Calculations on Mg3Ga2O6 [#51] with r2SCAN yield a net spin moment of 0.00 Bohr magnetons per atom.
With r2SCAN+rVV10, we obtain for CdTh5Se4 [Cmcm] a net spin moment of 0.00 Bohr magnetons per atom.
Calculations on Mn2SnO6 [#136] with r2SCAN+U yield a net spin moment of 0.00 Bohr magnetons per atom.
With r2SCAN+rVV10, we obtain for Ta3Ir3Bi2 [#11] a net spin moment of 0.00 Bohr magnetons per atom.
With r2SCAN+rVV10, we obtain for TaNF2 [Pbca] a net spin moment of 0.00 Bohr magnetons per atom.
Calculations on CsBaFe3O6 [P21] with r2SCAN+U yield a net spin moment of 0.00 Bohr magnetons per atom.
With r2SCAN, we obtain for MgV2TcO6 [R3] a net spin moment of 0.10 Bohr magnetons per atom.
With r2SCAN, we obtain for Cu4WO5 [#12] a net spin moment of 0.00 Bohr magnetons per atom.
Calculations on NbCoB [#62] with r2SCAN (remark: the magnetic order is undecided) yield a net spin moment of 0.12 Bohr magnetons per atom.
Calculations on GaBAs2 [#122] with r2SCAN yield a net spin moment of 0.00 Bohr magnetons per atom.
Calculations on Bi2Cu2O5 [Ibam] with r2SCAN+rVV10 yield a net spin moment of 0.00 Bohr magnetons per atom.
With r2SCAN+rVV10, we obtain for Fe4SnSe3S2 [#15] a net spin moment of 0.00 Bohr magnetons per atom.